Computed values

At the PET-OMat-S (machine-learned potential) level, NiCo3Fe2 [C2/m] shows a lowest optical phonon at the zone centre (negative if imaginary) of 135.2 cm⁻¹.

According to DFT (r2SCAN), PdTa [Pmma] has a lowest optical phonon at the zone centre (negative if imaginary) of 19.85 cm⁻¹.

At the DFT (PBEsol) level, SnSi3 [P3m1] shows a lowest optical phonon at the zone centre (negative if imaginary) of 65.36 cm⁻¹, a mean lattice thermal conductivity at 300 K of 41.75 W/(m K), a lattice thermal conductivity across the c axis at 300 K of 48.47 W/(m K), a lattice thermal conductivity along the c axis at 300 K of 28.31 W/(m K) and a mean lattice thermal conductivity at 300 K with a single isotope of each element of 46.54 W/(m K).

At the DFT (PBEsol) level, LiRbS [P-6m2] shows a lowest optical phonon at the zone centre (negative if imaginary) of 111.1 cm⁻¹, a mean lattice thermal conductivity at 300 K of 2.540 W/(m K), a lattice thermal conductivity across the c axis at 300 K of 2.923 W/(m K), a lattice thermal conductivity along the c axis at 300 K of 1.774 W/(m K) and a mean lattice thermal conductivity at 300 K with a single isotope of each element of 2.599 W/(m K).

At the hybrid DFT (HSE06) level, hexagonal magnesium diboride (remark: doubtful: the k-mesh, or the interpolation on it, may be too coarse) shows a lowest optical phonon at the zone centre (negative if imaginary) of 331.3 cm⁻¹.

At the MACE-MPA-0 (machine-learned potential) level, VBa2O4 [I4/mmm] (+1% (100) biaxial strain) shows a lowest optical phonon at the zone centre (negative if imaginary) of 86.25 cm⁻¹.

According to PET-OMat-S (machine-learned potential), SnNi2 [Pmmn] has a lowest optical phonon at the zone centre (negative if imaginary) of 40.35 cm⁻¹.

At the DFT (PBEsol) level, magnesium metavanadate [Amm2] shows a lowest optical phonon at the zone centre (negative if imaginary) of 61.81 cm⁻¹.

At the DFT (r2SCAN) level, barium sulphate [Cmcm] shows a lowest optical phonon at the zone centre (negative if imaginary) of 29.51 cm⁻¹.

At the DFT (r2SCAN) level, ZnSiPSb [Cc] (+1.5% (001) biaxial strain) shows a lowest optical phonon at the zone centre (negative if imaginary) of 77.45 cm⁻¹.

According to r2SCAN+D3(BJ), PdSe2Br6 [P-1] (at 2 GPa) has a lowest optical phonon at the zone centre (negative if imaginary) of 46.03 cm⁻¹.

According to PET-OMat-S (machine-learned potential), In2Sc3LuN6 [P3m1] has a lowest optical phonon at the zone centre (negative if imaginary) of 64.33 cm⁻¹.